{"compound": "fluorinated α-Al2O3(0001), with 10.2 F per nm²", "system": "reaction Al* + 3 F* + PMe3(g) → Al vacancy + AlF3(PMe3)(g) at a top Al atom (originally bonded to 3 F and 3 O), in a rebuilt form of the surface, 1.37 nm² cell", "method": "RPBE//r2SCAN+rVV10", "remark": "not checked against measurements; the starting site has a lower form; the surface has many rebuilt forms, and lower ones may exist", "overall reaction energy per atom removed [eV]": 1.53}
{"compound": "amorphous HfF4", "system": "reaction Hf* + 4 F* + 3 Al(CH3)3(g) → Hf vacancy + HfF(CH3)3(g) + 3 AlF(CH3)2(g) at a top Hf atom (originally bonded to 6 F), 1.39 nm² cell", "method": "ωB97M-V//r2SCAN+rVV10", "remark": "r2SCAN+rVV10 missed its lab check on which materials etch; one site of one small amorphous model", "overall reaction energy per atom removed [eV]": 3.73}